First-principles data

With PBE+U, we obtain for EuIr4In2Si4 [I-42m] a V/N of 18.5 Å^3/atom.
Calculations on PbCuOS [#47] with MACE-MPA-0 (machine-learned potential) yield a V/N of 18.6 Å^3/atom.